Ba₃CaGe₂ [Ibam]
functional: r2SCAN
formation energy: -0.64 eV per atom

CaCu₆Au₆ [Immm]
functional: r2SCAN
unscreened plasma energy of free electrons: 5.81 eV
least unscreened plasma energy over polarisations: 5.40 eV
plasmonic quality −ε1/ε2 at 633 nm: 1.1
sunlight absorbed by an opaque piece: 26 %
daylight through a 10 nm film: 37 %
width of hyperbolic range: 0.00 eV